Calculated properties

orthorhombic Au2 Mg5 Sr1 (space group No. 71) by r²SCAN -> number of electrons in occupied 5d states per Au atom 9.8, occupied Au 5d band center relative to the Fermi level -5.13 eV
orthorhombic In1 Mn2 Rh3 (space group No. 65) by r²SCAN -> number of electrons in occupied 3d states per Mn atom 5.4, occupied Mn 3d band center relative to the Fermi level -2.68 eV, number of electrons in occupied 4d states per Rh atom 8.5, occupied Rh 4d band center relative to the Fermi level -2.38 eV, number of electrons in occupied 5s states per In atom 1.1, occupied In 5s band center relative to the Fermi level -6.66 eV
monoclinic As1 Ba2 Pt6 Sn1 (space group No. 12) by r²SCAN -> number of electrons in occupied 5p states per Ba atom 6.0, occupied Ba 5p band center relative to the Fermi level -13.45 eV, number of electrons in occupied 5d states per Pt atom 9.1, occupied Pt 5d band center relative to the Fermi level -3.13 eV, number of electrons in occupied 5s states per Sn atom 1.4, occupied Sn 5s band center relative to the Fermi level -8.50 eV
rhombohedral B9 Mg1 N1 (space group No. 166) by r²SCAN -> number of electrons in occupied 2p states per B atom 2.3, barycentre of the filled part of the B 2p band referenced to the valence band edge Ev -4.55 eV, number of electrons in occupied 2p states per N atom 4.3, barycentre of the filled part of the N 2p band referenced to the valence band edge Ev -4.89 eV